Calculated properties

## ZrNi4Ge2 in P42/mnm, (201) surface, no spin
LDA results
workfunction: 4.8 eV

## (110) cubic TaMnSb surface in F-43m
r²SCAN results
workfunction: 4.4 eV